Crystal, Symmetry, System, Functional, Static refractive index in the independent-particle approximation, Static birefringence Δn (IPA)
LaAgTi2O6, Cmmm, "gap: own, wavelength: 589, thickness: 500", "r2SCAN with independent particles and r2SCANh's gap, at long wavelengths", 2.39, 0.021
Ta2O3Cl3, Pmmm, "gap: G0W0, wavelength: 589, thickness: 500", "r2SCAN with independent particles and G0W0's gap, at long wavelengths", 1.85, 0.172
BaSr6PbBe4Ti7O26, Cm, "gap: HSE06, wavelength: 589, thickness: 500", "r2SCAN with independent particles and HSE06's gap, at long wavelengths", 2.17, 0.035
CsB3Se5, P21/c, "gap: HSE06, wavelength: 589, thickness: 500", "r2SCAN with independent particles and HSE06's gap, at long wavelengths", 2.30, 0.056